Relaxed structures from a DFT study of CH3 on Se's site in free-standing monolayer 2H-MoSe2

They can include metastable forms and reference structures, such as a clean host or a free molecule. Learned potentials proposed many of the starting structures, and made any amorphous part.

A slab (CH3Mo36Se71, charge +2, net moment 1 μB), relaxed in r2SCAN+rVV10:
111
Lattice="19.822 0 0 -9.911 17.1663 0 0 0 19" pbc="T T F"
Se -0.01 1.901 7.504
Se 3.28 1.916 7.53
Se 6.6 1.909 7.514
Se 9.91 1.911 7.512
Se 13.226 1.915 7.518
Se 16.545 1.923 7.545
Se -1.652 4.75 7.535
Se 1.647 4.74 7.528
Se 4.949 4.765 7.513
Se 8.259 4.77 7.511
Se 11.566 4.767 7.513
Se 14.868 4.766 7.523
Se -3.302 7.618 7.516
Se -0.001 7.621 7.513
Se 3.305 7.62 7.514
Se 6.609 7.624 7.511
Se 9.908 7.628 7.511
Se 13.215 7.628 7.513
Se -4.96 10.488 7.51
Se -1.649 10.488 7.51
Se 1.658 10.485 7.508
Se 4.958 10.489 7.512
Se 8.263 10.492 7.513
Se 11.562 10.488 7.514
Se -6.613 13.357 7.517
Se -3.305 13.35 7.509
Se 0.002 13.353 7.507
Se 3.314 13.356 7.51
Se 6.62 13.354 7.52
Se 9.91 13.354 7.521
Se -8.276 16.219 7.536
Se -4.963 16.216 7.511
Se -1.65 16.218 7.508
Se 1.662 16.215 7.512
Se 4.97 16.221 7.523
Se 8.289 16.226 7.545
Mo 0.02 0.042 9.209
Mo 3.301 0.001 9.178
Mo 9.917 0.002 9.168
Mo 13.22 0.008 9.176
Mo 16.533 0.005 9.189
Mo 1.6 2.83 9.191
Mo -1.607 2.856 9.208
Mo 4.95 2.865 9.178
Mo 8.255 2.864 9.171
Mo 11.564 2.861 9.174
Mo 14.872 2.866 9.19
Mo 0.004 5.716 9.178
Mo 3.301 5.712 9.178
Mo 6.602 5.716 9.172
Mo 9.913 5.721 9.172
Mo 13.212 5.724 9.177
Mo 16.515 5.717 9.188
Mo -4.952 8.581 9.172
Mo -1.652 8.58 9.171
Mo 1.651 8.577 9.17
Mo 4.96 8.578 9.171
Mo 8.257 8.584 9.172
Mo 11.561 8.578 9.172
Mo -6.609 11.445 9.172
Mo -3.306 11.44 9.167
Mo 0.007 11.443 9.166
Mo 3.305 11.447 9.169
Mo 6.611 11.439 9.174
Mo 9.913 11.443 9.177
Mo -4.954 14.309 9.171
Mo -1.652 14.31 9.166
Mo 1.657 14.304 9.168
Mo 4.965 14.307 9.176
Mo 8.268 14.306 9.19
Mo 11.558 14.3 9.188
Mo -3.309 17.164 9.17
C 0.092 1.96 10.614
Se 3.296 1.906 10.837
Se 6.606 1.905 10.831
Se 9.907 1.908 10.829
Se 13.209 1.91 10.84
Se 16.509 1.904 10.848
Se -1.646 4.797 10.847
Se 1.647 4.759 10.839
Se 4.954 4.768 10.839
Se 8.259 4.769 10.831
Se 11.56 4.767 10.835
Se 14.857 4.775 10.847
Se -3.304 7.636 10.836
Se 0.001 7.633 10.833
Se 3.305 7.628 10.83
Se 6.608 7.625 10.832
Se 9.908 7.628 10.832
Se 13.215 7.633 10.833
Se -4.956 10.49 10.829
Se -1.648 10.493 10.826
Se 1.656 10.488 10.827
Se 4.953 10.487 10.829
Se 8.26 10.487 10.835
Se 11.566 10.484 10.833
Se -6.598 13.347 10.835
Se -3.3 13.349 10.826
Se 6.607 13.342 10.838
Se 9.912 13.34 10.848
Se 0 13.352 10.824
Se 3.307 13.353 10.83
Se -8.231 16.199 10.847
Se -4.951 16.212 10.834
Se -1.649 16.215 10.826
Se 1.655 16.21 10.829
Se 4.955 16.213 10.838
Se 8.255 16.204 10.849
H -0.045 0.885 10.965
H -0.908 2.378 10.963
H 0.654 2.285 11.496

A slab (CH3Mo36Se71, charge +1), relaxed in r2SCAN+rVV10:
111
Lattice="19.822 0 0 -9.911 17.1663 0 0 0 19" pbc="T T F"
Se -0.008 1.902 7.516
Se 3.281 1.915 7.542
Se 6.6 1.912 7.529
Se 9.912 1.911 7.527
Se 13.224 1.913 7.535
Se -1.653 4.749 7.548
Se 1.648 4.743 7.542
Se 4.953 4.766 7.53
Se 8.258 4.769 7.527
Se 11.564 4.77 7.529
Se 14.868 4.767 7.537
Se -3.304 7.62 7.533
Se 0.001 7.623 7.528
Se 3.304 7.619 7.529
Se 6.608 7.627 7.527
Se 9.91 7.628 7.526
Se 13.213 7.627 7.528
Se -4.958 10.488 7.526
Se -1.651 10.487 7.524
Se 1.656 10.488 7.524
Se 4.96 10.488 7.527
Se 8.262 10.489 7.529
Se 11.561 10.489 7.528
Se -6.614 13.354 7.533
Se -3.305 13.352 7.524
Se 0.004 13.353 7.523
Se 3.313 13.354 7.527
Se 6.618 13.355 7.535
Se 9.912 13.352 7.537
Se -8.276 16.22 7.548
Se -4.96 16.216 7.528
Se -1.651 16.216 7.524
Se 1.66 16.217 7.527
Se 4.971 16.22 7.536
Se 16.543 1.924 7.559
Se 8.287 16.224 7.56
Mo 0.02 0.042 9.219
Mo 3.299 0.001 9.19
Mo 6.605 0.003 9.184
Mo 9.914 0.003 9.183
Mo 13.223 0.004 9.189
Mo 16.532 0.007 9.202
Mo 1.603 2.832 9.201
Mo -1.605 2.856 9.219
Mo 4.947 2.864 9.191
Mo 8.257 2.862 9.185
Mo 11.564 2.863 9.188
Mo 14.87 2.869 9.202
Mo 0 5.716 9.19
Mo 3.303 5.712 9.191
Mo 6.606 5.72 9.186
Mo 9.91 5.722 9.186
Mo 13.214 5.722 9.191
Mo 16.515 5.717 9.2
Mo -1.65 8.58 9.185
Mo 1.654 8.578 9.183
Mo 4.956 8.579 9.185
Mo 8.26 8.58 9.186
Mo 11.561 8.581 9.186
Mo 14.865 8.581 9.185
Mo -3.304 11.443 9.181
Mo 0.003 11.443 9.18
Mo 3.308 11.443 9.182
Mo 6.611 11.442 9.188
Mo 9.912 11.442 9.191
Mo 13.213 11.442 9.185
Mo -4.957 14.307 9.185
Mo -1.65 14.306 9.18
Mo 1.657 14.307 9.182
Mo 4.964 14.308 9.189
Mo 8.268 14.302 9.203
Mo 11.558 14.304 9.2
C 0.087 1.957 10.621
Se 3.295 1.905 10.848
Se 6.606 1.908 10.843
Se 9.909 1.908 10.842
Se 1.647 4.76 10.848
Se 4.957 4.768 10.849
Se 8.258 4.768 10.844
Se 11.559 4.77 10.846
Se -3.305 7.637 10.846
Se 0.003 7.632 10.844
Se 3.304 7.626 10.843
Se 6.607 7.628 10.844
Se 9.91 7.628 10.845
Se 13.213 7.632 10.846
Se -4.954 10.49 10.841
Se -1.65 10.492 10.839
Se 1.654 10.49 10.838
Se 4.956 10.487 10.842
Se 8.259 10.485 10.846
Se 11.565 10.486 10.846
Se -6.6 13.345 10.846
Se -3.301 13.351 10.839
Se 0.002 13.352 10.837
Se 3.306 13.351 10.841
Se -4.95 16.212 10.844
Se -1.65 16.213 10.838
Se 1.653 16.213 10.841
Se 13.208 1.908 10.85
Se 16.508 1.906 10.858
Se -1.647 4.795 10.859
Se 14.858 4.775 10.859
Se 6.606 13.344 10.85
Se 9.914 13.339 10.859
Se -8.232 16.202 10.859
Se 4.957 16.212 10.851
Se 8.254 16.203 10.859
H -0.045 0.885 10.979
H -0.907 2.377 10.98
H 0.67 2.293 11.484

A slab (CH3Mo36Se71, charge +1), relaxed in r2SCAN+rVV10:
111
Lattice="19.822 0 0 -9.911 17.1663 0 0 0 19" pbc="T T F"
Se 0 1.906 7.683
Se 3.278 1.922 7.719
Se 6.599 1.912 7.695
Se 9.912 1.911 7.688
Se 13.225 1.912 7.696
Se 16.545 1.921 7.72
Se -1.651 4.738 7.719
Se 1.653 4.737 7.719
Se 4.954 4.766 7.698
Se 8.259 4.769 7.69
Se 11.565 4.769 7.691
Se 14.87 4.766 7.698
Se -3.303 7.617 7.695
Se 0.001 7.616 7.695
Se 3.305 7.617 7.695
Se 6.609 7.627 7.69
Se 9.912 7.628 7.688
Se 13.214 7.627 7.69
Se -4.958 10.488 7.688
Se -1.652 10.484 7.687
Se 1.655 10.484 7.687
Se 4.96 10.488 7.688
Se 8.262 10.489 7.691
Se 11.561 10.489 7.69
Se -6.616 13.356 7.695
Se -3.308 13.352 7.687
Se 0.001 13.351 7.685
Se 3.31 13.352 7.688
Se 6.618 13.356 7.696
Se 9.912 13.354 7.698
Se -8.284 16.227 7.719
Se -4.965 16.218 7.695
Se -1.654 16.216 7.687
Se 1.657 16.216 7.688
Se 4.968 16.218 7.696
Se 8.286 16.227 7.72
Mo 6.604 0.002 9.349
Mo 9.912 0.002 9.344
Mo 13.221 0.002 9.349
Mo 8.259 2.863 9.348
Mo 11.565 2.863 9.348
Mo 9.912 5.723 9.348
Mo -1.651 8.577 9.349
Mo 1.653 8.577 9.349
Mo 4.958 8.58 9.348
Mo 8.261 8.581 9.348
Mo 11.562 8.581 9.348
Mo 14.866 8.58 9.348
Mo -3.305 11.442 9.344
Mo 0.001 11.441 9.342
Mo 3.307 11.442 9.344
Mo 6.611 11.443 9.348
Mo 13.213 11.443 9.348
Mo -4.959 14.307 9.349
Mo -1.652 14.305 9.342
Mo 1.655 14.305 9.342
Mo 4.962 14.307 9.349
Mo 3.297 0.004 9.361
Mo 16.528 0.004 9.362
Mo 0.002 0.05 9.386
Mo -1.606 2.835 9.386
Mo 1.608 2.834 9.385
Mo 4.952 2.867 9.363
Mo 14.871 2.867 9.364
Mo 0.001 5.712 9.361
Mo 3.309 5.714 9.363
Mo 6.608 5.721 9.352
Mo 13.215 5.721 9.352
Mo 16.515 5.714 9.363
Mo 9.912 11.443 9.352
Mo 8.268 14.304 9.364
Mo 11.556 14.305 9.363
C 0.005 1.908 10.782
Se 3.317 1.899 11.024
Se 6.614 1.907 11.01
Se 9.912 1.907 11.004
Se 13.209 1.907 11.01
Se 16.507 1.9 11.024
Se -1.65 4.783 11.024
Se 1.653 4.781 11.024
Se 4.965 4.772 11.02
Se 8.263 4.768 11.007
Se 11.561 4.769 11.008
Se 14.858 4.773 11.021
Se -3.306 7.634 11.01
Se 0.001 7.633 11.01
Se 3.307 7.633 11.01
Se 6.61 7.631 11.007
Se 9.912 7.629 11.007
Se 13.213 7.631 11.008
Se -4.955 10.489 11.004
Se -1.651 10.49 11.001
Se 1.653 10.49 11.001
Se 4.957 10.489 11.004
Se 8.259 10.486 11.008
Se 11.564 10.486 11.008
Se -6.603 13.346 11.01
Se 6.605 13.345 11.01
Se 9.912 13.34 11.021
Se -3.302 13.35 11.001
Se 0.001 13.351 10.999
Se 3.304 13.35 11.001
Se -8.244 16.204 11.024
Se -4.951 16.21 11.01
Se -1.65 16.212 11.001
Se 1.652 16.212 11.001
Se 4.953 16.21 11.011
Se 8.248 16.204 11.024
H -0.001 0.925 11.304
H -0.851 2.396 11.302
H 0.849 2.396 11.317

A slab (CH3Mo36Se71, charge +1), relaxed in r2SCAN+rVV10:
111
Lattice="19.822 0 0 -9.911 17.1663 0 0 0 19" pbc="T T F"
Se 0.039 1.928 7.506
Se 3.307 1.919 7.641
Se 13.203 1.911 7.64
Se 16.48 1.923 7.588
Se -1.644 4.767 7.619
Se 1.665 4.763 7.641
Se 14.863 4.78 7.641
Se 0.002 7.63 7.645
Se 3.303 13.347 7.649
Se 6.606 13.337 7.64
Se 9.921 13.34 7.642
Se -8.255 16.218 7.62
Se -4.953 16.212 7.646
Se 1.649 16.212 7.649
Se 4.948 16.206 7.625
Se 8.256 16.169 7.588
Se 6.608 1.911 7.655
Se 9.907 1.91 7.653
Se 4.962 4.77 7.651
Se 8.262 4.771 7.658
Se 11.562 4.773 7.655
Se -3.302 7.622 7.655
Se 3.308 7.625 7.654
Se 6.613 7.628 7.658
Se 9.915 7.63 7.659
Se 13.216 7.633 7.657
Se -4.957 10.488 7.661
Se -1.654 10.488 7.656
Se 1.653 10.487 7.654
Se 4.958 10.484 7.653
Se 8.264 10.485 7.655
Se 11.568 10.488 7.658
Se -3.306 13.349 7.657
Se -0.002 13.349 7.654
Se -6.611 13.354 7.656
Se -1.653 16.213 7.655
Mo 0.004 0.063 9.24
H 18.154 0.942 9.19
Mo -1.594 2.83 9.239
Mo 3.293 0.008 9.29
Mo 6.602 0.003 9.31
Mo 9.912 0.003 9.31
Mo 13.224 0.003 9.297
Mo 1.603 2.831 9.282
Mo 4.951 2.867 9.31
Mo 8.259 2.863 9.314
Mo 11.563 2.862 9.308
Mo 14.865 2.869 9.287
Mo -3.289 5.697 9.3
Mo 0.003 5.707 9.289
Mo 3.308 5.713 9.31
Mo 6.608 5.721 9.316
Mo 9.913 5.723 9.316
Mo 13.218 5.723 9.311
Mo -4.952 8.576 9.317
Mo -1.649 8.573 9.309
Mo 1.653 8.575 9.309
Mo 4.959 8.579 9.314
Mo 8.263 8.582 9.316
Mo 11.566 8.583 9.318
Mo -6.61 11.448 9.317
Mo -3.304 11.442 9.316
Mo 0.001 11.441 9.312
Mo 3.308 11.441 9.31
Mo 6.61 11.442 9.308
Mo 9.915 11.444 9.311
Mo -8.272 14.328 9.301
Mo -4.961 14.31 9.31
Mo -1.653 14.305 9.312
Mo 1.654 14.305 9.307
Mo 4.964 14.309 9.297
Mo 8.266 14.298 9.288
Mo 6.605 17.163 9.268
C -0.098 1.849 10.485
Se 3.291 1.902 10.946
Se 16.535 1.923 10.938
H 0.826 2.384 10.932
Se -1.618 4.698 10.942
Se 1.642 4.758 10.946
Se 4.973 16.221 10.95
Se 8.282 16.216 10.938
Se -8.302 16.275 10.943
Se 6.604 1.908 10.969
Se 9.913 1.908 10.97
Se 13.225 1.909 10.957
Se 4.956 4.767 10.975
Se 8.261 4.768 10.974
Se 11.568 4.767 10.971
Se 14.876 4.762 10.959
Se -3.293 7.605 10.965
Se 0 7.611 10.96
Se 3.304 7.624 10.968
Se 6.61 7.629 10.974
Se 9.914 7.629 10.976
Se 13.219 7.626 10.975
Se -4.955 10.489 10.974
Se -1.65 10.483 10.969
Se 1.654 10.485 10.967
Se 4.958 10.489 10.969
Se 8.262 10.493 10.971
Se 11.563 10.493 10.975
Se -6.622 13.37 10.966
Se -3.308 13.354 10.97
Se 0.003 13.351 10.968
Se 3.312 13.355 10.961
Se 6.615 13.357 10.957
Se 9.911 13.361 10.96
Se -4.97 16.22 10.961
Se -1.653 16.215 10.968
Se 1.661 16.216 10.961
H -0.467 1.636 11.494

A slab (CH3Mo36Se71, net moment 1 μB), relaxed in r2SCAN+rVV10:
111
Lattice="19.822 0 0 -9.911 17.1663 0 0 0 19" pbc="T T F"
Se 6.606 1.903 7.429
Se 9.908 1.904 7.419
Se 13.202 1.902 7.407
Se 16.483 1.89 7.364
Se -1.657 4.821 7.366
Se 4.947 4.765 7.439
Se 8.252 4.768 7.426
Se 11.554 4.769 7.413
Se 14.857 4.773 7.401
Se 0.01 7.625 7.431
Se 3.3 7.61 7.446
Se 6.603 7.628 7.436
Se 9.905 7.633 7.426
Se 13.208 7.639 7.415
Se -3.309 7.653 7.407
Se -4.96 10.504 7.425
Se -1.648 10.494 7.426
Se 1.658 10.486 7.435
Se 4.958 10.485 7.44
Se 8.26 10.494 7.439
Se 11.559 10.499 7.433
Se 0.005 13.349 7.429
Se 3.311 13.348 7.434
Se -6.615 13.365 7.444
Se -3.304 13.354 7.431
Se 6.621 13.356 7.444
Se 9.916 13.36 7.45
Se -4.959 16.211 7.439
Se -1.651 16.21 7.427
Se 1.656 16.208 7.422
Se 4.969 16.207 7.43
Se -0.01 1.911 7.453
Se 3.288 1.904 7.466
Se 1.649 4.717 7.471
Se -8.281 16.234 7.477
Se 8.305 16.227 7.47
Mo 18.107 2.905 8.962
Mo -3.312 5.738 9.05
Mo 9.915 -0.001 9.079
Mo 13.218 0.003 9.075
Mo 16.532 0.006 9.082
Mo 4.968 2.86 9.095
Mo 8.263 2.858 9.081
Mo 11.562 2.861 9.071
Mo 14.86 2.856 9.052
Mo -0.004 5.715 9.088
Mo 3.299 5.702 9.108
Mo 6.605 5.719 9.091
Mo 9.909 5.722 9.078
Mo 13.209 5.725 9.064
Mo -4.96 8.59 9.073
Mo -1.653 8.583 9.078
Mo 1.651 8.579 9.094
Mo 4.953 8.576 9.097
Mo 8.258 8.582 9.09
Mo 11.561 8.585 9.081
Mo -6.609 11.448 9.091
Mo -3.302 11.445 9.084
Mo 0.003 11.443 9.087
Mo 3.306 11.443 9.094
Mo 6.609 11.443 9.097
Mo 9.912 11.446 9.099
Mo -8.261 14.308 9.117
Mo -4.951 14.306 9.096
Mo -1.647 14.304 9.085
Mo 1.657 14.305 9.085
Mo 4.96 14.307 9.092
Mo 8.27 14.305 9.112
Mo -6.595 17.162 9.112
Mo -3.299 17.163 9.089
Mo 0.017 0.052 9.153
Mo 1.627 2.797 9.152
Se 6.624 1.904 10.746
Se 9.919 1.907 10.735
Se 13.222 1.914 10.726
Se 16.55 1.933 10.705
Se -1.671 4.761 10.704
Se 8.265 4.765 10.74
Se 11.567 4.768 10.728
Se 14.866 4.768 10.707
Se -3.311 7.627 10.726
Se -0.008 7.625 10.743
Se 6.609 7.625 10.75
Se 9.914 7.625 10.74
Se 13.216 7.625 10.73
Se -4.953 10.488 10.74
Se -1.652 10.486 10.739
Se 1.651 10.489 10.749
Se 11.567 10.484 10.747
Se -3.295 13.347 10.746
Se 0.005 13.351 10.743
Se 3.305 13.354 10.748
Se -1.641 16.211 10.741
Se 1.659 16.217 10.736
Se 4.96 16.225 10.738
H -0.441 1.075 10.799
C 0.344 1.889 10.789
Se 3.35 1.901 10.763
Se 1.632 4.745 10.76
Se 4.962 4.764 10.758
Se 3.299 7.621 10.755
Se 4.955 10.486 10.752
Se 8.259 10.485 10.752
Se -6.597 13.346 10.757
Se 6.603 13.349 10.756
Se 9.913 13.343 10.77
Se -8.241 16.21 10.775
Se -4.937 16.206 10.759
Se 8.241 16.207 10.766
H -0.301 2.694 11.142
H 0.969 1.597 11.636

A slab (CH3Mo36Se71, net moment 1 μB), relaxed in r2SCAN+rVV10:
111
Lattice="19.822 0 0 -9.911 17.1663 0 0 0 19" pbc="T T F"
Se -0.018 1.913 7.512
Se 3.29 1.903 7.611
Se 6.603 1.907 7.634
Se 9.912 1.907 7.641
Se 13.221 1.907 7.636
Se 16.527 1.922 7.622
Se -1.657 4.833 7.577
Se 1.637 4.771 7.624
Se 4.944 4.767 7.638
Se 8.253 4.765 7.645
Se 11.563 4.768 7.645
Se 14.87 4.78 7.634
Se -3.305 7.646 7.646
Se 3.3 7.623 7.649
Se 9.907 7.623 7.649
Se 13.214 7.632 7.643
Se 0.006 7.657 7.636
Se -4.955 10.497 7.644
Se -1.647 10.503 7.644
Se 1.659 10.5 7.649
Se 11.564 10.481 7.645
Se -6.607 13.348 7.635
Se 6.605 13.327 7.649
Se 9.914 13.324 7.636
Se -3.298 13.354 7.64
Se 0.009 13.357 7.647
Se 8.262 16.138 7.591
Se -8.255 16.202 7.598
Se -4.95 16.209 7.624
Se -1.645 16.215 7.64
Se 1.664 16.214 7.647
Se 4.969 16.207 7.632
Se 6.601 7.622 7.652
Se 4.954 10.479 7.656
Se 8.255 10.476 7.652
Se 3.313 13.351 7.651
Mo 19.818 0.003 9.242
Mo 1.583 2.829 9.242
Mo -1.584 2.995 9.239
Mo 6.604 0 9.29
Mo 9.917 0.003 9.299
Mo 13.239 0.001 9.297
H 18.172 0.876 9.261
Mo 4.938 2.856 9.282
Mo 8.254 2.857 9.298
Mo 11.568 2.857 9.298
Mo 14.868 2.876 9.283
Mo -3.288 5.726 9.294
Mo -0.011 5.739 9.28
Mo 3.284 5.703 9.296
Mo 6.598 5.712 9.303
Mo 9.908 5.715 9.304
Mo 13.22 5.726 9.298
Mo -4.959 8.591 9.301
Mo -1.647 8.597 9.3
Mo 1.654 8.591 9.303
Mo 4.949 8.57 9.311
Mo 8.256 8.572 9.31
Mo 11.563 8.576 9.304
Mo -6.609 11.446 9.299
Mo 3.309 11.445 9.311
Mo 6.607 11.43 9.312
Mo 9.913 11.43 9.303
Mo -3.302 11.451 9.301
Mo 0.004 11.452 9.305
Mo -4.956 14.309 9.29
Mo -1.647 14.31 9.3
Mo 1.661 14.309 9.305
Mo 4.968 14.308 9.305
Mo 8.269 14.28 9.297
Mo 11.556 14.307 9.281
Mo 6.642 17.121 9.285
Mo -6.618 17.159 9.266
C 0.145 1.795 10.497
Se 3.25 1.906 10.914
Se 6.587 1.905 10.946
Se 13.231 1.912 10.95
Se 16.548 1.94 10.91
H -0.822 2.216 10.906
Se 1.608 4.707 10.931
Se 14.877 4.77 10.948
Se -6.614 13.364 10.946
Se -8.279 16.237 10.925
Se -4.97 16.221 10.939
Se 9.911 1.908 10.955
Se -1.628 4.81 10.976
Se 4.935 4.75 10.951
Se 8.252 4.759 10.959
Se 11.568 4.764 10.955
Se -3.302 7.637 10.951
Se 0.004 7.636 10.952
Se 3.29 7.607 10.96
Se 6.601 7.614 10.966
Se 9.911 7.619 10.964
Se 13.218 7.628 10.96
Se -4.956 10.499 10.958
Se -1.651 10.5 10.961
Se 1.654 10.495 10.964
Se 4.953 10.479 10.969
Se 8.262 10.479 10.967
Se 11.568 10.485 10.96
Se 6.615 13.343 10.963
Se 9.924 13.341 10.952
Se -3.306 13.361 10.954
Se 0.004 13.36 10.961
Se 3.313 13.357 10.964
Se -1.653 16.219 10.953
Se 1.666 16.221 10.955
Se 4.982 16.22 10.962
Se 8.305 16.191 10.967
H 0.569 1.602 11.488

A slab (CH3Mo36Se71, net moment 1 μB), relaxed in r2SCAN+rVV10:
111
Lattice="19.822 0 0 -9.911 17.1663 0 0 0 19" pbc="T T F"
Se 0.003 1.923 7.491
Se 16.475 1.905 7.538
Se -1.658 4.819 7.533
Se 3.305 1.898 7.586
Se 6.606 1.904 7.597
Se 9.905 1.905 7.599
Se 13.199 1.903 7.586
Se 1.646 4.759 7.598
Se 4.946 4.768 7.606
Se 8.249 4.767 7.606
Se 11.551 4.77 7.596
Se 14.856 4.782 7.576
Se -3.305 7.645 7.592
Se 0.01 7.643 7.599
Se 3.302 7.62 7.619
Se 6.599 7.626 7.618
Se 9.901 7.63 7.608
Se 13.208 7.638 7.595
Se -4.954 10.496 7.601
Se -1.643 10.496 7.605
Se 1.662 10.494 7.617
Se 4.956 10.483 7.624
Se 8.253 10.485 7.617
Se 11.56 10.489 7.605
Se 6.612 13.341 7.62
Se 9.911 13.339 7.603
Se -6.604 13.35 7.597
Se -3.294 13.35 7.602
Se 0.012 13.351 7.611
Se 3.316 13.351 7.619
Se -8.253 16.211 7.577
Se -4.944 16.205 7.589
Se -1.643 16.21 7.602
Se 1.662 16.209 7.607
Se 4.97 16.208 7.605
Se 8.266 16.171 7.576
Mo -1.653 2.919 9.137
Mo 0.011 0.034 9.229
Mo 1.61 2.817 9.231
Mo 14.852 2.872 9.226
Mo -3.301 5.723 9.231
Mo -0.004 5.723 9.244
Mo 13.21 5.727 9.245
Mo 11.56 14.306 9.247
Mo -6.601 17.157 9.239
Mo 6.635 17.16 9.249
Mo 9.918 0.001 9.26
Mo 13.23 0.005 9.257
H 18.225 0.953 9.271
Mo 4.951 2.856 9.25
Mo 8.255 2.857 9.259
Mo 11.559 2.86 9.252
Mo 3.288 5.701 9.267
Mo 6.598 5.715 9.268
Mo 9.905 5.72 9.261
Mo -4.958 8.586 9.253
Mo -1.649 8.585 9.256
Mo 1.652 8.583 9.27
Mo 4.95 8.574 9.279
Mo 8.255 8.578 9.273
Mo 11.56 8.582 9.26
Mo -6.607 11.445 9.258
Mo -3.3 11.445 9.26
Mo 0.006 11.446 9.269
Mo 3.31 11.445 9.279
Mo 6.609 11.439 9.28
Mo 9.912 11.439 9.267
Mo -4.95 14.305 9.253
Mo -1.644 14.305 9.262
Mo 1.662 14.307 9.27
Mo 4.969 14.311 9.274
Mo 8.273 14.3 9.269
Mo -3.301 17.162 9.254
C 0.249 1.773 10.573
Se 3.283 1.899 10.89
Se 6.598 1.902 10.912
Se 9.911 1.909 10.915
Se 13.22 1.918 10.905
Se 16.523 1.956 10.874
Se 1.611 4.704 10.904
Se -1.641 4.758 10.887
Se 4.942 4.752 10.92
Se 8.255 4.761 10.92
Se 11.565 4.768 10.909
Se 14.868 4.773 10.889
Se -3.304 7.62 10.903
Se -0.003 7.621 10.914
Se 3.291 7.607 10.929
Se 6.604 7.618 10.931
Se 9.912 7.623 10.922
Se 13.216 7.627 10.911
Se -4.954 10.49 10.914
Se -1.651 10.488 10.919
Se 1.653 10.489 10.931
Se 4.955 10.483 10.937
Se 8.264 10.485 10.932
Se 11.568 10.488 10.919
Se 9.926 13.35 10.92
Se -6.608 13.359 10.909
Se -3.302 13.353 10.916
Se 0.005 13.355 10.925
Se 3.313 13.359 10.932
Se 6.619 13.354 10.932
Se -8.265 16.226 10.893
Se -4.957 16.212 10.908
Se -1.648 16.215 10.916
Se 1.664 16.221 10.918
Se 4.98 16.232 10.918
Se 8.3 16.219 10.938
H -0.648 2.272 10.98
H 0.727 1.468 11.509

A slab (CH3Mo36Se71, net moment 1 μB), relaxed in r2SCAN+rVV10:
111
Lattice="19.822 0 0 -9.911 17.1663 0 0 0 19" pbc="T T F"
Se 6.6 1.906 7.428
Se 9.902 1.906 7.419
Se 13.196 1.905 7.407
Se 16.477 1.892 7.364
Se -1.663 4.824 7.367
Se 4.941 4.767 7.439
Se 8.246 4.77 7.426
Se 11.547 4.771 7.413
Se 14.851 4.775 7.401
Se 0.003 7.627 7.432
Se 3.294 7.613 7.446
Se 6.596 7.63 7.436
Se 9.899 7.635 7.426
Se 13.202 7.641 7.415
Se -3.316 7.654 7.407
Se -4.966 10.506 7.424
Se -1.654 10.496 7.426
Se 1.651 10.488 7.435
Se 4.951 10.487 7.44
Se 8.254 10.496 7.438
Se 11.552 10.501 7.433
Se 3.305 13.35 7.434
Se -6.622 13.367 7.444
Se -3.31 13.356 7.43
Se -0.002 13.351 7.428
Se 6.614 13.358 7.444
Se 9.91 13.362 7.449
Se -4.965 16.214 7.438
Se -1.657 16.212 7.426
Se 1.65 16.21 7.422
Se 4.962 16.21 7.43
Se -0.016 1.913 7.453
Se 3.281 1.906 7.466
Se 1.643 4.719 7.471
Se -8.287 16.236 7.476
Se 8.299 16.229 7.469
Mo 18.1 2.907 8.961
Mo 16.504 5.74 9.05
Mo 6.606 -0.001 9.089
Mo 9.909 0.001 9.079
Mo 13.212 0.005 9.075
Mo 16.526 0.008 9.082
Mo 4.961 2.862 9.095
Mo 8.256 2.86 9.081
Mo 11.556 2.863 9.071
Mo 14.854 2.858 9.053
Mo -0.01 5.717 9.089
Mo 3.293 5.705 9.108
Mo 6.599 5.721 9.091
Mo 9.903 5.724 9.078
Mo 13.203 5.727 9.064
Mo -1.66 8.585 9.078
Mo 1.645 8.582 9.095
Mo 4.947 8.578 9.097
Mo 8.252 8.584 9.09
Mo 11.554 8.587 9.081
Mo 14.856 8.593 9.073
Mo -3.309 11.447 9.084
Mo -0.003 11.445 9.087
Mo 3.3 11.445 9.094
Mo 6.603 11.445 9.097
Mo 9.905 11.448 9.099
Mo 13.207 11.451 9.09
Mo -4.958 14.308 9.095
Mo -1.654 14.306 9.085
Mo 1.65 14.307 9.085
Mo 4.953 14.309 9.092
Mo 8.264 14.307 9.111
Mo 11.555 14.31 9.116
Mo -6.601 17.164 9.111
Mo 0.011 0.054 9.152
Mo 1.621 2.799 9.152
Se 6.618 1.906 10.746
Se 9.912 1.909 10.734
Se 13.215 1.916 10.726
Se 16.544 1.935 10.705
Se -1.678 4.763 10.704
Se 8.259 4.767 10.74
Se 11.56 4.77 10.728
Se 14.86 4.77 10.707
Se -3.317 7.629 10.726
Se -0.014 7.627 10.743
Se 6.603 7.627 10.75
Se 9.907 7.627 10.74
Se 13.21 7.627 10.729
Se -4.96 10.49 10.739
Se -1.658 10.488 10.739
Se 1.644 10.491 10.749
Se 11.56 10.487 10.747
Se -3.301 13.35 10.745
Se -0.002 13.354 10.743
Se 3.298 13.356 10.748
Se -1.648 16.214 10.741
Se 1.652 16.219 10.736
Se 4.954 16.227 10.737
H -0.447 1.076 10.798
C 0.339 1.89 10.789
Se 3.344 1.903 10.762
Se 1.626 4.747 10.76
Se 4.956 4.766 10.758
Se 3.292 7.623 10.755
Se 4.948 10.488 10.752
Se 8.253 10.487 10.752
Se -6.604 13.348 10.756
Se 9.907 13.345 10.769
Se 6.597 13.351 10.756
Se -8.247 16.212 10.774
Se -4.943 16.208 10.758
Se 8.235 16.209 10.766
H -0.307 2.695 11.142
H 0.963 1.598 11.636
